formula & system & functional & remark & core-level C 1s binding energy (from the vacuum level of the adsorbate-free surface, calibrated to one measured line) [eV] \\
\hline
am-SiO2 with a surface OH concentration of 4.1 per nm² & C atom (in a molecule with no bond to the surface; bonded to 2 C and S) of intact adsorbed PhSH, surface concentration Γ = 0.69 nm⁻² & r2SCAN ΔSCF on r2SCAN+rVV10 geometries & its lab check passed, but had no case like this; one small patch, and a learned potential made the glass; the surface is metastable, as it has a lower form & 290.60 \\